[r2SCAN+rVV10] Pb₃O₄ (Pbam, no. 55), under uniaxial strain of +4.5% in the [010] direction, other dimensions fixed: energy relative to the unstrained cell = 10.51 meV/atom, uniaxial stress, positive in tension = 4.190 GPa
[vdW-DF2] Hf2NbTe2 (I4/mmm): volume = 27 Å³ per atom